Simulation summary

Task: estimate the GGA-PBE result for monoclinic Lu₂GaAlO₆ (space group No. 8).
Answer: formation enthalpy -2.92 eV/atom

Task: estimate the GGA-PBEsol result for Li2NbBiS6 (space group R-3).
Answer: formation enthalpy -0.59 eV/atom

Q: What does HSE06@PBE give for trigonal Ga₃AlP₄ (space group No. 156) (uniaxial strain ε = +2% along [0001])?
A: The calculated minimum direct band gap is 2.455 eV.

Q: What does GLLB-SC give for GaP (gallium phosphide) (remark: doubtful)?
A: The CBM effective mass is 0.31 m_e.
As measured, it has an electron mass of 0.34 m_e (zincblende).

Task: estimate the GGA-PBE result for a freestanding sheet of Sb₃InSe₂Te₄ (uniaxially strained in-plane by +0.75%, normal to a shortest lattice vector).
Answer: calculated electronic band gap 0.50 eV

Q: What does PET-OMat-S (machine-learned potential) give for PdCo7 (space group Fmmm)?
A: The formation enthalpy is 0.05 eV/atom.

Q: What does GGA-PBE give for a freestanding sheet of HfSnSeS₃ (uniaxially strained in-plane by +0.8%, normal to a shortest lattice vector)?
A: The CBM depth below vacuum is 6.19 eV.

Q: What does GGA-PBEsol give for rhombohedral MgZnSe₂ (space group No. 160)?
A: The atomic volume is 24.2 Å^3/atom.

Task: estimate the GGA-PBEsol result for ZrHf3O8 (space group C222) (remark: doubtful).
Answer: hole effective mass m_h* harmonically averaged over directions 1.089 m_e

Task: estimate the PET-OMAD-S (machine-learned potential) result for trigonal Lu₂ScIn₉ (space group No. 164).
Answer: formation enthalpy -0.37 eV/atom

Q: What does GGA-PBE give for ScGaAl2N4 (space group Pm)?
A: The elastic Debye temperature θ_D is 663.1 K.

Q: What does PBEsol+D3(BJ) give for orthorhombic Cd₃ZnS₂Se₂ (space group No. 35)?
A: The CBM effective mass is 0.09 m_e.

Task: estimate the PET-MAD-S 1.6 (machine-learned potential) result for rhombohedral HfSiO₄ (hafnium silicate) (space group No. 166) (+1.5% biaxial (0001) strain at constant perpendicular cell length).
Answer: ΔE vs. the undeformed cell 7.385 meV atom⁻¹ and ⟨σ_∥⟩ (tension positive) 3.367 GPa

Task: estimate the r2SCAN meta-GGA result for cubic Ag₄Br₃Cl (space group No. 221).
Answer: CBM effective mass 0.23 m_e

Q: What does GGA-PBEsol give for ZrTiO4 (space group Cmmm) (-0.5% biaxial strain in the (001) plane)?
A: The atomic volume is 11.4 Å^3/atom.

Q: What does GGA-PBE give for monoclinic InGa₂Al₂Sb₅ (space group No. 8)?
A: The atomic volume is 31.3 Å^3/atom.